First-principles data

formula & space group & system & method & remark & result & experiment \\
\hline
GaAlO3 (gallium aluminum oxide) & #148 & (0001) slab, 13.4 Å thick film & WC & - & ionization energy 6.67 eV & - \\
CdCrSe2 & R3m & (11-20) surface, 8.3 Å film & WC & - & net magnetization 1.00 μB per atom & - \\
LaIrSi3 (lanthanum iridium silicide) & #107 & Pt at the Ir position, 1/5 substitution & r2SCAN+SOC & - & density of electronic states g(E) within roughly 0.4 eV on either side of the Fermi level 0.293 states/eV per atom & - \\
alpha-quartz GeO2 & #154 & - & PBE0@PBE & - & calculated E_gap 6.07 eV & band gap 6.6 eV (hexagonal, quartz type) \\
ordered Si0.5Ge0.5 & #15 & neutral Ge vacancy, calculated in a cell of 32 atoms & PBEsol & - & density of electronic states g(E) within roughly 0.4 eV on either side of the Fermi level 0.217 states/eV per atom & - \\
FeB-type TiSi & - & neutral interstitial C atom, 32-atom supercell, Ti-rich conditions & PBEsol & - & formation energy 1.60 eV & - \\
ordered Rb0.5K0.5Br0.5I0.5 & #160 & S at the Br position, 1/7 substitution & LDA & - & a-axis lattice constant 4.776 Å; lattice constant c 23.20 Å; average distance from the dopant site to its 6 nearest neighbors 3.250 Å; atomic volume change ΔΩ/Ω_0 -0.586 % & - \\
CoPt2NiSi2 (cobalt platinum nickel silicide) & #160 & (11-20) slab, 5.8 Å thick film & LDA & - & electron work function 5.06 eV & - \\
Pb3S2Se & P-3m1 & Sb substituting for Pb (next to 3 S and 3 Se), 16.7% Sb & PBEsol & - & calculated energy separation between the highest filled and lowest empty states 0.000 eV & - \\
Cs2FeCdC6N6 & #225 & neutral Cs vacancy, calculated in a cell of 32 atoms & PBE & - & total magnetic moment per cell 1 Bohr magnetons; largest on-site spin moment 0.465 Bohr magnetons & - \\
ZrMo2O8 & P-3m1 & sheet, 2 layers & PBE+D3(BJ) & - & E_vac − E_CBM 5.64 eV & - \\
Mg2AgCuAs2 (magnesium silver copper arsenide) & #115 & - & SevenNet-0 (machine-learned potential) & without LO-TO splitting & highest-frequency Γ mode without LO–TO splitting 229 cm⁻¹ & - \\